Computed values

monoclinic cadmium metastannate (space group C2/m), -1.2% uniaxial strain along [010] by DFT (r2SCAN) => lattice constant a 12.10 Å, lattice constant b 3.217 Å, lattice constant c 7.323 Å, density 6.797 g/cm³, mean distance to the nearest neighbour 2.056 Å, shortest distance from Sn to its first shell of neighbours 1.988 Å [observed: unstrained CdSnO3 (perovskite type, Pnma): density = 7.615 g/cm³ (X-ray cell volume)]